Simulation summary

1. AlGaY2 in P2_1/m: DFT-r2SCAN volume dependence of the magnetic moment, ∂ln m/∂ln V -0.44, bulk modulus under hydrostatic loading 68.0 GPa
2. IrTi3S6 in R-3: DFT-r2SCAN absorptive part of the interband relative permittivity at 0.5 eV 57, absorptive part of the interband relative permittivity at 0.75 eV 37, absorptive part of the interband relative permittivity at 1 eV 19, absorptive part of the interband relative permittivity at 1.25 eV 12, absorptive part of the interband relative permittivity at 1.5 eV 9.4, absorptive part of the interband relative permittivity at 2 eV 12